First-principles data

With r²SCAN, we obtain for RuIrF6 (R-3) an effective mass of holes in the a–b plane of 7.5 m_e and a c-axis hole effective mass of 4.5 m_e.
With r2SCAN+rVV10, we obtain for Rb2PtTe2 (Immm, No. 71) a mean Bader charge on rubidium atoms of 0.77 e, a mean Bader charge on platinum atoms of -0.52 e and a mean Bader charge on tellurium atoms of -0.51 e.
Calculations on AlB2-type ThNi2 with r²SCAN yield an EFG Vzz (Th) of -5.73 ×10²¹ V/m², a (Vxx − Vyy)/Vzz at the Th site of 0.00, a Th quadrupolar coupling constant CQ (absolute value) of 431 MHz, a maximum thorium nuclear quadrupole resonance (NQR) frequency of 129 MHz, an EFG Vzz (Ni) of 4.26 ×10²¹ V/m² and a (Vxx − Vyy)/Vzz at the Ni site of 0.00.
Calculations on La4Pd12Zn (Im-3m, No. 229) with r²SCAN yield an ε1 at 633 nm of 11 and a dielectric loss factor ε″ at 633 nm wavelength of 18.
With HSE06, we obtain for Er3BeCrS7 (P63) (remark: 4f levels left out) a theoretical minimum vertical gap between the valence and conduction bands of 2.11 eV.
Calculations on Ca2RhIn3 (P63/mmc) with r²SCAN yield an avg. Bader vol. (Ca) of 15.2 Å³, an avg. Bader vol. (Rh) of 27.2 Å³ and an avg. Bader vol. (In) of 27.4 Å³.
With r²SCAN, we obtain for Ag3ZnGa2 (Pmmn, No. 59) a L* (CIELAB colour) of 90, a redness (a*) of 1, a b* (CIELAB color) of 2 and a metric chroma C*ab of 2.
With r2SCAN+rVV10, we obtain for FeVSe4 (Cm, No. 8) a ρλ product along the least favorable axis of 108 ×10⁻¹⁶ Ω m² and a spin polarisation of the current of 18 %.
With r2SCAN+rVV10, we obtain for NaPbIn2Br6 (R3) a mean Bader charge on sodium atoms of 0.88 e, a mean Bader charge on lead atoms of 1.21 e, a mean Bader charge on indium atoms of 0.93 e and a mean Bader charge on bromine atoms of -0.66 e.
With r²SCAN, we obtain for Ta6Nb5 (C2/m) an elastic constant C46 of -3.9 GPa.
With r²SCAN, we obtain for Ba2Co4Ge3As (Amm2, No. 38) an avg. Bader vol. (Ba) of 26.2 Å³, an avg. Bader vol. (Co) of 14.4 Å³, an avg. Bader vol. (Ge) of 23.0 Å³ and an avg. Bader vol. (As) of 23.9 Å³.
Calculations on CsSmMnSe3 (Cmcm) with r2SCAN+rVV10 yield a maximum atomic-sphere spin moment excluding 4f moments of 4.14 Bohr magnetons.
Calculations on Ir-193 Moessbauer spectrometry of Cr2CoIr (P4/mmm, No. 123) with r²SCAN yield an Ir isomer shift relative to Ir metal of 1.54 mm/s.
With r2SCAN+rVV10, we obtain for PdSn4As2 (C2/m, No. 12) a theoretical electronic band gap Eg with SOC included of 0.00 eV.
With r²SCAN, we obtain for TiIr2 (C2/m, No. 12) a L* (CIELAB colour) of 82, a redness (a*) of -1, a b* (CIELAB color) of -2 and a metric chroma C*ab of 2.
Calculations on ordered Sr0.5Ca0.5Zn5 (Pmmm, No. 47) with r²SCAN yield a K0 of 68 GPa.